First-principles data

Al2GaZn4Au3Li10As10 (C222, orthorhombic), wavelength: 780, thickness: 2500, diameter: 30, bias: 5, gap: HSE06, bands: semilocal
functional: HSE06, with r2SCAN's spin-orbit correction
calculated energy gap of the photodiode's absorbing layer: 0.91 eV

VBi2LiO6 (R3, rhombohedral)
functional: r²SCAN
formation energy: -1.89 eV atom⁻¹